Calculated properties

formula & symmetry & case & method & result \\
\hline
Li$_{2}$VAlO$_{4}$ & - & (100) surface slab, ca. 10 Å thick, in the ordered crystal's own setting, outermost V sites occupied by Cr & PBEsol & density of states N(E) averaged over approximately E$_{F}$ ± 0.2 eV 0.283 states/eV per atom; spin polarization around the Fermi energy 100 %; maximum local spin moment 2.547 μB \\
GaAlNAs & P3m1 & cadmium incorporated on the aluminum sublattice, -1% biaxial strain in the (0001) plane (indexed on the ordered cell), 1 in 9 & PBEsol & density of states N(E) averaged over approximately E$_{F}$ ± 0.4 eV 0.172 states/eV per atom \\